Calculated properties

AgCo4Al3 (space group No. 156) was studied in PBEsol, where its mean atomic volume equals 12.7 Å3/atom.
Within PBEsol, Sn2NiMgO6 (space group No. 146) (opposite spins on successive (10-11) layers) is found to have a largest local magnetic moment (spin contribution) of 1.564 μB and a total energy minus that of the run with ferromagnetic starting moments of -1.57 meV per Ni atom.
Ti2Zr2C3N (space group No. 166) was studied in r2SCAN, where its mean atomic volume equals 11.5 Å3/atom.
InScB2O6 (space group No. 148) was studied in r2SCAN, where its formation energy from the elements equals -2.79 eV/atom.